Calculated properties

W_Si at the (113) twin boundary in C54 TiSi2 (most stable site, one solute atom per 0.72 nm², with a the shortest axis and c the longest) was studied in r²SCAN, where its distance between the tungsten solute and its closest silicon neighbor equals 2.62 Å, its distance between the tungsten solute and its closest titanium neighbor equals 2.66 Å, its QTAIM charge of the W solute equals -0.01 e and its Voronoi cell volume of the W solute equals 15.1 Å³.